Simulation summary

Q: What does HSE06 give for Sr replacing Ti in C11b PdTi₂ (substitution level 1/18)?
A: The D(E) averaged from about 0.4 eV below to about 0.4 eV above E_F is 0.562 states/eV per atom.

Q: What does HSE06 give for S replacing P in SnPd₂P (space group Pnma) (substitution level 1/8)?
A: The D(E) averaged from about 0.4 eV below to about 0.4 eV above E_F is 0.241 states/eV per atom.

Q: What does N12 give for Ru₆NbTa₂Ti₃ (space group P4mm)?
A: The D(E) averaged from about 0.4 eV below to about 0.4 eV above E_F is 1.112 states/eV per atom.

Task: estimate the r2SCAN+SOC result for Sr2Au (space group I4/mcm).
Answer: D(E) averaged from about 0.4 eV below to about 0.4 eV above E_F 0.736 states/eV per atom

Task: estimate the r2SCAN result for a neutral Co-on-Ni antisite in NiPt₃Co₂ (space group P-3) (36 atoms per supercell).
Answer: D(E) averaged from about 0.4 eV below to about 0.4 eV above E_F 0.897 states/eV per atom, DOS spin polarization near E_F -58.06 %, net spin magnetic moment per cell 35.76 Bohr magnetons and maximum site-projected spin moment 2.089 Bohr magnetons

Q: What does MVS give for InHgYMg (space group Imm2)?
A: The D(E) averaged from about 0.4 eV below to about 0.4 eV above E_F is 0.291 states/eV per atom.

Task: estimate the BEEF-vdW result for Ag replacing Cu in CuRu₃Ta₂Ti₂ (space group R3m) (substitution level 1/4).
Answer: D(E) averaged from about 0.4 eV below to about 0.4 eV above E_F 0.806 states/eV per atom

Q: What does r2SCAN give for Ge replacing Cr in Cr₂NiTe₄ (space group I4₁/amd) (substitution level 1/8) (remark: doubtful)?
A: The D(E) averaged from about 0.4 eV below to about 0.4 eV above E_F is 0.534 states/eV per atom, the DOS spin polarization near E_F is 33.67 %, the net spin magnetic moment per cell is 16.34 Bohr magnetons and the maximum site-projected spin moment is 3.228 Bohr magnetons.